First-principles data

tetragonal Al₆IrLa (P4/mmm, No. 123) by DFT (PBEsol) => K_0 96 GPa
tetragonal AlAu₂Cd (P4/mmm, No. 123) by PET-OMat-S (machine-learned potential) => K_0 94 GPa
Sr2SeTe (R-3m) by DFT (r2SCAN) => K_0 39 GPa
MgAg2SiS4 (I-4) by DFT (r2SCAN) => K_0 63 GPa